Calculated properties

Hf0.5Zr0.5O2:Y (Pca2₁, 12.5% cation-site substitution, 3.12% of O sites vacant for charge balance) ((001)-oriented film at 0% biaxial strain, single Hf14Zr14Y4O62 special quasirandom structure, lowest unconstrained polarization-switching path found for 32 formula units) was studied in HSE06 on r²SCAN+rVV10 geometries, where its computed band gap (at the transition state) equals 5.08 eV.

wz-Zn0.67Mg0.33O with a cation-site Sr concentration of 16.7% (unstressed, disorder represented by a single Zn24Mg16Sr8O48 quasirandom cell) was studied in HSE06 (remark: this method missed its lab check), where its computed band gap (counting any defect levels) equals 3.47 eV.

layered hexagonal (held flat) AlN with Mg on 12.5% of the cation sites and Hf on 12.5% of the cation sites, with the dopants filling whole columns along c (stress-free, Al36Mg6Hf6N48 cell) was studied in r2SCAN (remark: the same calculation in HSE06 missed its lab check), where its computed band gap (counting any defect levels) equals 2.67 eV.

Within r²SCAN+rVV10, layered hexagonal (held flat) ZnO with Cd on 25% of the cation sites (clamped to the wurtzite phase's (0001) plane at +3% biaxial strain, one quasi-random Zn36Cd12O48 cell) (remark: the same calculation in HSE06 missed its lab check) is found to have a computed band gap (counting any defect levels) of 0.98 eV.

Hf0.25Zr0.75O2:Ba (Pca2₁, 3.12% cation-site substitution, 1.56% of O sites vacant for charge balance) (unstressed, disorder represented by a single Zr24Hf7BaO63 quasirandom cell) was studied in HSE06 on r²SCAN+rVV10 geometries (remark: not checked against measurements), where its computed band gap (counting any defect levels) equals 5.31 eV.

tetragonal (P42/nmc) ZrO2 with Sc on 12.5% of the cation sites and Mo on 6.25% of the cation sites (stress-free, one quasi-random Zr26Sc4Mo2O64 cell) was studied in r²SCAN+rVV10 (remark: not checked against measurements), where its computed band gap (counting any defect levels) equals 2.62 eV.

Pca2₁ HfO2 with 6.25% Sn on the cation sites ((111)-oriented film at -2% biaxial strain, single Hf30Sn2O64 special quasirandom structure, lowest unconstrained polarization-switching path found for 32 formula units) was studied in HSE06 on r²SCAN+rVV10 geometries, where its computed band gap (at the transition state) equals 5.71 eV.

sphalerite-structure Al0.67Sc0.33N:(Zn,Hf) with 2.08 at.% Zn and 2.08 at.% Hf relative to all cations (unstressed, disorder represented by a single Al30Sc16HfZnN48 quasirandom cell) was studied in HSE06 on r²SCAN+rVV10 geometries (remark: this method missed its lab check), where its computed band gap (counting any defect levels) equals 3.52 eV.

Al0.75Sc0.25N in the NaCl (B1) structure containing 8.33% calcium and 8.33% zirconium on the metal sites (unstressed, disorder represented by a single Al28Sc12Zr4Ca4N48 quasirandom cell) was studied in r²SCAN+rVV10 (remark: the same calculation in HSE06 missed its lab check), where its computed band gap (counting any defect levels) equals 0.91 eV.

Within LDA, AbC/BcA-stacked ZrSSe over SnSe2 (S, Zr and Se planes from the bottom up) (stacking sequence read from the bottom up, capital letters denote anions, lattice-matched by strain) (remark: not checked against measurements) is found to have a computed band gap of 0.38 eV.

Within HSE06 on r²SCAN+rVV10 geometries, antipolar orthorhombic ZrO2 (space group Pbca) in which tantalum substitutes for 6.25% of the cations and nitrogen for 3.12% of the anions (unstressed, disorder represented by a single Zr30Ta2O62N2 quasirandom cell) (remark: not checked against measurements) is found to have a computed band gap (counting any defect levels) of 4.79 eV.

Within PBEsol, polar orthorhombic (Pca21) HfO2 with Gd on 6.25% of the cation sites and compensating vacancies on 1.56% of the O sites (clamped to the polar phase's (111) plane at +2% biaxial strain, in its own lowest orientation, one quasi-random Hf30Gd2O63 cell) (remark: not checked against measurements; 4f levels left out) is found to have a computed band gap (counting any defect levels) of 3.48 eV.